Simulation summary

According to AM05, ZrHf<sub>2</sub>GeSi<sub>2</sub>N<sub>8</sub> (C2) (remark: doubtful: it includes the strain energy of another functional's geometry) has an energy relative to the composition-weighted average of HfGeSiN<sub>4</sub> and HfZrSiN<sub>4</sub> in their I212121 forms of 30.01 meV atom⁻¹.